Calculated properties

HISS run on interstitial oxygen near the 4H-SiC(0001)/Al₂O₃ interface, 0.4 Å into the amorphous Al2O3 from interface 2, the C face, (000-1), of 4H-SiC against Al2O3, bonded to 1 C + 2 Si at charge +2, bonded to 1 Al + 1 C at charge -2 (remark: one site in one model; includes a wider rearrangement of the stack; involves a charge that breaks a bond of the interface's own; not converged with the cell's size; the same calculation in HSE06 missed its lab check) finished: effective correlation energy U (charge 0) = 2.66 eV, effective correlation energy U (charge -1) = -1.77 eV
DFT-r2SCAN run on Mo₂C (space group Pbcn, orthorhombic), vacancy-mediated migration of tantalum, on Mo's site, paired with a vacancy of Mo, axes a < c < b, rich limits set by the pure elements or spontaneous vacancies, ignoring other compounds (remark: this method missed its lab check; diffusion in real samples may be far faster) finished: activation energy of diffusion with equilibrium vacancies (Mo-rich) = 5.09 eV, activation energy of diffusion with equilibrium vacancies (C-rich) = 4.83 eV
HSE06 ΔSCF on r²SCAN+rVV10 geometries run on hydroxylated m-HfO₂(-111) termination (per nm²: 2.3 terminal OH, 2.3 μ-OH, 2.3 H₂O), surface O atom (bonded to Hf, and to Si of the adsorbate; accepting an H bond from O; 0.3 Å below the adsorbate-free surface's top heavy atom) beside the adsorbed product of the step O-H* + SiH3(NiPr2) → O-SiH3* + HNiPr2, coverage 0.76 per nm² (remark: its lab check passed, but had no case like this; the product may have lower forms) finished: core-level O 1s binding energy (from the vacuum level of the adsorbate-free surface, calibrated to one measured line) = 535.60 eV, core-level O 1s binding-energy shift (relative to the substrate's own line) = 0.87 eV
TASK run on interstitial oxygen close to the interface between Al₂O₃ and Al₀.₂₅Ga₀.₇₅N(0001), 0.9 Å into the amorphous Al2O3 from interface 1, the Ga face, (0001), of Al0.25Ga0.75N against Al2O3, bonded to 3 Al at charge +1, bonded to 3 Al at charge -2 (remark: one site in one model; the defect moves or rebonds away from this site; the same calculation in HSE06 missed its lab check) finished: effective correlation energy U (charge -1) = -0.04 eV
r²SCAN on HSE06 geometries run on C (space group Fd-3m), B on C's site next to O on C's site, charge -2, spin 1/2, about C1 symmetry, nucleus: B with 1 O at 1.44 Å and 3 C at 1.57 to 1.61 Å, part of the defect, 2.77 Å from the atom with the most spin (remark: in a test radical the isotropic part was over 25% off the all-electron value) finished: isotropic ¹¹B hyperfine coupling a = -2.48 MHz, axial ¹¹B hyperfine coupling b (A∥ = a + 2b) = 1.11 MHz
DFT-PBEsol run on low-cristobalite SiO₂(101) (single-silanol coverage: 4.9 nm⁻²), band of the antisymmetric C-H stretch of CH3 bonded to Hf (2 modes per cell) at the reacting site after the step O-H* + Hf(MeCp)2Me(OMe) → O-Hf(MeCp)Me(OMe)* + MeCpH, 1.6 nm² cell (remark: not checked against measurements; the product may have lower forms) finished: infrared intensity (per cell, field normal to the surface) = 14 km/mol
ωB97M-V/SMD//B3LYP-D4 run on aqueous cleavage of the Si-N bond of the silicon oxynitride cluster model Si(OSiH₃)(NH₂)₂-NHSiH₃ by OH⁻ with N(CH₃)₄⁺, 3 further explicit waters, etchant at 1 mol/L, its parts already together, associative path (remark: this method missed its lab check; probably overstates the barrier, as another protonated group would leave first; ωB97M-V's Si-N barriers are far below those from measured etch rates) finished: gas-phase electronic part of the Gibbs energy barrier at 25 °C = 112.9 kJ/mol, continuum solvation part of the Gibbs energy barrier at 25 °C = -53.9 kJ/mol, zero-point part of the Gibbs energy barrier at 25 °C = -4.7 kJ/mol, thermal enthalpy part of the Gibbs energy barrier at 25 °C = -0.8 kJ/mol, entropic (-TΔS) part of the Gibbs energy barrier at 25 °C = 3.4 kJ/mol
r²SCAN+rVV10 run on a free-standing (0001) film of 6 cation layers cut from wurtzite (P63mc) AlN, 2×2 cell, with 1 × (Cl⁻ added on the positive face and H⁺ added on the negative face) per 33 Å² cell, faces named by its polarization as cut (remark: not checked against measurements; the film left that phase as it relaxed, and what it became depends on the search) finished: effective coordination number in cation layer 1 (counted from the polarization's positive face) = 3.5, effective coordination number in cation layer 2 (counted from the polarization's positive face) = 3.9, effective coordination number in cation layer 3 (counted from the polarization's positive face) = 3.9, effective coordination number in cation layer 4 (counted from the polarization's positive face) = 4.0, effective coordination number in cation layer 5 (counted from the polarization's positive face) = 3.9, effective coordination number in cation layer 6 (counted from the polarization's positive face) = 3.7
r²SCAN + Landauer transport run on boron at the Σ13 (320) symmetric tilt boundary about the [001] axis in fcc copper, interstitial, 1.45 solute atoms per nm² (remark: this method missed its lab check on pure metals' clean boundaries; may not be converged) finished: specific resistance added to the clean boundary's = 0.059 fΩ m², specific resistance = 0.177 fΩ m², mean electron reflection probability = 17.1 %, Landauer conductance per area = 0.9664 ×10¹⁵ S/m²
r²SCAN ΔSCF on r²SCAN+rVV10 geometries run on Ge(100)-(2×1) with the dangling bond of every dimer atom saturated by one H, O atom (in Cl2MoO2; bonded to Mo, and to Ge of the surface) of reacted MoO2Cl2 (inserted into a surface Ge-Ge bond), coverage 0.78 per nm² (remark: not checked against measurements; other products may be lower) finished: initial-state part of the O 1s shift (relative to O bonded to Mo in gaseous MoO2Cl2) = -0.53 eV
RPBE//rev-vdW-DF2 run on reaction Ni(Me-amd)2* → Ni(Me-amd)* + Me-amd* on Ni/Si-terminated NiSi(111) precovered with 2.6 Si per nm², 1.54 nm² cell, Me-amd: N,N'-dimethylacetamidinate finished: energy of the transition state relative to the gas-phase reactant = -2.19 eV, energy of the transition state less that on the clean surface, both relative to the gas = 0.02 eV
DD-RSH-CAM run on zinc-blende GeSi (space group F-43m), Li on Ge's site (remark: a further charge may be stable) finished: highest stable charge = 0.00 e
r²SCAN+rVV10 run on β-Si₃N₄(0001) with NH₂ and NH coverages of 6.0 and 6.0 nm⁻², band of the wag of NH2 bonded to two Si (one mode per cell) at the reacting site before the step N-MoF5* + N2H4 → N-MoF4(NHNH2)* + HF (earlier: MoF6 binds at N-H and loses F as HF; one surface proton had also moved), 1.5 nm² cell (remark: not checked against measurements) finished: infrared intensity (per cell, field normal to the surface) = 20 km/mol
PBE0-D3(BJ)//ωB97X-D3(BJ) run on Hf(CH₃)Cl₃···In(CH₃)₂Cl product complex formed by gas-phase ligand exchange between HfCl₄ and In(CH₃)₃, singlet (remark: not checked against measurements) finished: enthalpy at 298 K relative to the separated reactants = -70.9 kJ/mol
DD-PBE0 on r²SCAN geometries run on Ni atom dissolved interstitially in amorphous SiOCN with 11% H content, charge +2, Fermi level at mid-gap, mean over cells' lowest sites (remark: not checked against measurements; the glass is a bond-switching model) finished: solution energy (against a free Ni atom) = -0.45 eV
HSE06 band edges on the r²SCAN+rVV10 line-up run on ferroelectric Pca2_1 HfO₂(001) film sandwiched between C-terminated TaC(111) electrodes under short-circuit conditions, 8 cation planes thick, rock-salt TaC strained to fit the film, single domain, polarization counted from cubic fluorite (remark: this method missed its lab check; an electrode reconstructed; an interface reacted) finished: hole barrier (interface that the polarization points toward) = 2.37 eV
r²SCAN on r²SCAN+rVV10 geometries run on amorphous-phase HfSiO₄, reaction Si-O + NH3 → Si-NH2 + H-O of one molecule with one Si-O bond, at one 1.62 Å bond picked as typical, with the attacked Si bonded to 4 O, and the leaving O to 2 Si at an angle of 138° to the bond (remark: the same calculation in r2SCAN+rVV10 missed its lab check on reaction energies; a learned potential made the glass; other bonds change too; the search is unsure in glasses with a metal) finished: reaction energy (from the free gas and the empty glass, negative if favourable) = 0.94 eV
DFT-r2SCAN run on Cd-doped GaP (F-43m, 6.25% of Ga sites substituted, 1.5×10²¹ cm⁻³), periodic array of neutral dopants, at the undoped r2SCAN lattice, no spin-orbit coupling (remark: not checked against measurements) finished: shift of the valence band edge on doping (aligned at the host's cores) = 0.194 eV, spectral weight kept by the valence band edge = 90 %, share of the valence band edge on Cd = 4.9 %, shift of the conduction band edge on doping (aligned at the host's cores) = 0.130 eV, spectral weight kept by the conduction band edge = 96 %, share of the conduction band edge on Cd = 2.5 %
rev-vdW-DF2 run on OCFO* → CFO* + O* on Ir(100) finished: O-C distance in the transition state (breaking bond) = 1.77 Å, magnitude of the transition state's imaginary frequency (rigid slab) = 373 cm-1, net Bader charge on the adsorbate in the transition state = -1.02 e, zero-point correction to the forward barrier = -0.08 eV
harmonic transition-state theory on RPBE//rev-vdW-DF2 run on reaction NiCp(NO)* → Ni(cyclo[CCHCHCHCH])(NO)* + H* on Si-terminated NiSi2(111) precovered with 2.6 N(CH3)2 per nm², 1.15 nm² cell (remark: the barrier may be too low, as DFT didn't follow the whole path; may be too fast, as any rise to the separated fragments isn't counted) finished: log10 of the reaction probability per collision from the gas (300 °C, if the layer doesn't block it) = -25.7
HSE06 on r²SCAN geometries run on amorphous In-Ga-Zn-O (In:Ga:Zn = 3:1:2), O atom (bonded to 3 In and 1 Ga; 3.83 Å from the defect) at an O vacancy holding two H (charge +2; as one H on metal and a hydroxyl; the missing O was bonded to 1 In and 2 Zn; nearest metals Zn at 1.9 Å, Zn at 2.0 Å, In at 2.1 Å, In at 3.3 Å and Ga at 3.4 Å) (remark: such values missed their lab check; a learned potential made the glass) finished: quadrupole coupling C_Q of ¹⁷O = -2.75 MHz
HSE06 on r²SCAN geometries run on amorphous In-Ga mixed oxide with a molar In-to-Ga ratio of 2:1, In atom (bonded to 5 O; 3.86 Å from the defect) at an O vacancy (charge 0; the missing O was bonded to 2 In and 1 Ga; nearest metals In at 1.9 Å, In at 2.1 Å, Ga at 2.2 Å, In at 3.6 Å and In at 3.6 Å) (remark: such values missed their lab check, which had only other elements; a learned potential made the glass; it may ionize in a larger cell) finished: quadrupole coupling C_Q of ¹¹⁵In = -192 MHz
harmonic transition-state theory on optB88-vdW//rev-vdW-DF2 run on surface dissociation step SiH₂N(CH₃)₂* + * → SiHN(CH₃)₂* + H* on Si/Ti-terminated Ti₅Si₃(0001) (remark: the same calculation in rev-vdW-DF2 missed its lab check on barriers; the program warned about an electronic state) finished: log10 of the forward rate constant in s⁻¹ (200 °C) = 8.7, log10 of the forward rate constant in s⁻¹ (300 °C) = 9.4, log10 of the forward rate constant in s⁻¹ (400 °C) = 9.9, log10 of the backward rate constant in s⁻¹ (300 °C, per site at unit coverages) = 3.1
r²SCAN+rVV10 on rescaled r²SCAN geometries run on Au (space group Fm-3m), B trapped at a vacancy, B next to 5 Au, including the vacancy's formation, B taken from B2H6 with release of H2 (remark: not checked against measurements) finished: solution energy (without zero-point energy) = 2.33 eV, solution energy (with zero-point energy from r2SCAN) = 1.98 eV
DFT-HSE06 run on amorphous In-Ga-O (In:Ga = 1:5) containing one interstitial O₂ molecule, at a site beside a void where it rests at charge 0 as a triplet O2 molecule, with O bonded to In at 2.55 Å, and O bonded to no metal, Fermi level at the conduction band minimum, against O2 gas (remark: a learned potential made the glass; not checked against measurements, and a related check on crystals missed; without dispersion; one site in one model) finished: formation energy (charge -1) = 0.34 eV, formation energy (charge -2) = -0.40 eV
DFT-HSE06 run on cubic Y₂O₃ (space group Ia-3, cubic), Ni_{Y}, on the Y site with 6 O neighbours at a mean 2.28 Å, net spin 1 μB at charge 0 and 2 μB at charge -1 (remark: the host also self-traps holes; from an extrapolated curve; such barriers missed their lab check, and real ones can be far lower) finished: classical capture barrier from the configuration-coordinate curves (hole capture at charge -1) = 0.01 eV, Marcus capture barrier (hole capture at charge -1) = 0.00 eV
r²SCAN-D4//ωB97X-D3(BJ) run on gas-phase HfI₄···SiH(CH₃)₃ adduct formed prior to ligand exchange to HfHI₃ and SiI(CH₃)₃, singlet (remark: not checked against measurements) finished: enthalpy at 298 K relative to the separated reactants = -28.2 kJ/mol
r²SCAN+rVV10 with PBEsol's Born charges and ε∞ run on perovskite SrHfO3 with 2 In for Hf and 1 O vacancy in 8 formula units, lowest arrangement found, stress-free, space group Pm, pseudocubic axes a ≤ b ≤ c, single domain at 0 K and fixed strain (remark: this method missed its lab check) finished: mean static permittivity = 23.6, static permittivity along a = 25.3, static permittivity along b = 22.8, static permittivity along c = 22.6
HSE06 ΔSCF on r²SCAN geometries run on amorphous Ga-Zn oxide (Ga:Zn = 1:5), Ga atom (with a share of the trapped electrons; neighbours O at 1.89, 1.90 and 2.06 Å; nearest metal Zn at 2.42 Å; 3.33 Å from the defect) at interstitial H (charge -1; as a hydroxyl; nearest metals Ga at 2.4 Å, Zn at 2.4 Å, Zn at 2.8 Å, Zn at 3.0 Å and Zn at 3.1 Å) (remark: not checked against measurements; a learned potential made the glass; metals trap two of the electrons, and in HSE06 such forms are almost never as stable as charge +1; includes a lasting rearrangement of the glass; without the cell's charged background, about 0.2 eV higher per unit of positive charge) finished: core-level Ga 2p binding-energy shift (relative to its element's mean in the defect-free film) = -0.47 eV
ωB97M-V//ωB97X-D3(BJ) run on the gas-phase addition MoOCl3 + SiH2Cl2 → Mo(SiH2ClO)Cl4 finished: Eckart tunneling factor at the highest transition state (100 °C) = 1, Eckart tunneling factor at the highest transition state (200 °C) = 1, Eckart tunneling factor at the highest transition state (300 °C) = 1, Eckart tunneling factor at the highest transition state (400 °C) = 1
DD-r²SCAN run on 4H-SiC (space group P6₃mc, hexagonal), nearest-neighbor Mg_{Si}–Si_{C} pair, on the quasi-cubic site of C and the quasi-cubic site of Si, net spin 2 μB at charge +2 and 1 μB at charge +1, in a metastable form at charge +1 (remark: one charge is never the lowest (negative U); it has rearranged away from the named sites) finished: mass-weighted displacement ΔQ between the charge states (+2/+1) = 1.04 amu^½ Å, largest displacement of an atom between the charge states (+2/+1) = 0.09 Å
rev-vdW-DF2 run on OH adsorbed on Mo(321) with a precoverage of 2.7 CH₂CHCH₂ nm⁻², 1.11 nm² cell finished: net Bader charge on the adsorbate = -0.62 e, work function change on adsorption = 0.01 eV, highest harmonic wavenumber of the adsorbate = 3626 cm-1